Computed values

r2SCAN gives Rb2Zn2OS2 (C2/m) a mean atomic volume of 22 A^3/atom. r2SCAN gives Ca2Pt4SnSb3 (P-4m2, no. 115) a mean atomic volume of 22 A^3/atom. r²SCAN+rVV10 gives Rb2US3 (C2/m, no. 12) an absolute local spin moment on U including SOC of 1.81 μB. r²SCAN+U predicts that Fe2SiO4 (Pnma, no. 62) has a total magnetic moment per atom of 0.0 Bohr magnetons per atom. r2SCAN gives NaSeO2Br (P21/m, no. 11) a conduction-band effective mass of 0.55 m0. r²SCAN+rVV10 gives RbCuHgSe2 (P2/c, no. 13) an occupation n_4p per Se atom of 5.0 and a centre of gravity of the occupied Se 4p states with respect to the top of the valence band of -2.34 eV. r2SCAN gives Ni7AlSb2P2 (I4/mmm, no. 139) a real relative permittivity (n² − k²) at 633 nm of -11 and an imaginary permittivity ε″ at 633 nm of 20. r2SCAN predicts that SrPbCdO2Cl2 (Cm, no. 8) has an electron mass parallel to the b-axis of 0.59 m0, an electron effective mass at 4° from the a axis of 0.87 m0 and an effective electron mass at 4° to the ab-plane normal of 5.9 m0. r2SCAN predicts that Fe4Pd15Sb (P4/mmm, no. 123) has an occupation n_5p per Sb atom of 3.1 and an occupied Sb 5p band centre relative to EF of -4.92 eV. r²SCAN+rVV10 gives Ta3SeCl7 (P3m1, no. 156) an energy above the convex hull of 0.0 meV per atom, a cohesive energy per atom of 4.88 eV per atom, a density of 5.75 g cm⁻³ and a spin-orbit-corrected formation energy per atom of -1.521 eV per atom. r2SCAN predicts that Zr2WB6 (P6/mmm, no. 191) has a CIELAB lightness L* of 76, an a* of 3, a CIELAB b* of 9 and a chroma in the CIE L*a*b* colour space of 10. r²SCAN+rVV10 gives SrCaY4S8 (R3m, no. 160) an elastic tensor component C11 of 87.7 GPa, an elastic tensor component C12 of 48.8 GPa, an elastic tensor component C13 of 46.5 GPa, an elastic tensor component C33 of 95.1 GPa, an elastic tensor component C44 of 11.5 GPa and an elastic tensor component C14 of 6.1 GPa.